DFT results

| crystal | symmetry | system | method | work function [eV] | expt. |
|---|---|---|---|---|---|
| Mo2N | I41/amd | (100) surface | r2SCAN+rVV10 | 4.1 | Mo2N (phase not stated): work function 5.33 eV |
| Hg(111) surface | Fm-3m | - | r2SCAN+rVV10 | 4.6 | Hg (solid, R-3m): work function 4.43 eV (polycrystal, 173 K) |